Simulation summary

According to DFT (r2SCAN), Mn2WSe4 [P1] has an elastic constant (C45) of 0.8 GPa, an elastic constant (C46) of 0.0 GPa and an elastic constant (C56) of 0.4 GPa. At the DFT (r2SCAN) level, Pa2PoO7 [R-3m, rhombohedral] shows a nearest neighbours (Pa–O) of 2.09 Å and a nearest neighbours (Po–O) of 2.32 Å. At the DFT (r2SCAN) level, SnWTi2 [P4/mmm, tetragonal] shows a unscreened plasma energy of free electrons of 3.44 eV, a least unscreened plasma energy over polarisations of 3.32 eV, a lowest plasmon of 18.53 eV, a sunlight absorbed by an opaque piece of 45 %, a daylight through a 10 nm film of 19 % and a width of hyperbolic range of 0.00 eV. At the r2SCAN+rVV10 shifted to the HSE06 gap level, Tb2Te3 [Fddd, orthorhombic] shows a refractive index at long wavelengths of 2.93, an electronic permittivity of 8.61, a refractive index at 589 nm of 3.91, a birefringence at long wavelengths of 0.010, a birefringence at 589 nm of 0.138 and an onset of direct absorption at 1 per μm of 1.96 eV. According to r2SCAN+rVV10, BiLa4Te2Se [P2/m, monoclinic] has a band centre from the Fermi level (filled shells, Se 4p) of -4.43 eV. According to hybrid DFT (HSE06), Cu3O2H2F4 [P21/c, monoclinic] has a sizes of the largest moments within atomic spheres (Cu) of 0.80 μB. According to r2SCAN+rVV10, RhBa8P3I4 [R-3m, rhombohedral] has a field gradient Vzz (Rh) of -0.89 ×10²¹ V/m², a field gradient's asymmetry (Rh) of 0.00, a field gradient Vzz (P) of 1.50 ×10²¹ V/m² and a field gradient's asymmetry (P) of 0.10. At the DFT (r2SCAN) level, Fe2Zr2Si2C [C2/m, monoclinic] shows a nearest neighbours (Fe–C) of 1.84 Å, a nearest neighbours (Fe–Si) of 2.31 Å and a nearest neighbours (Zr–C) of 2.42 Å.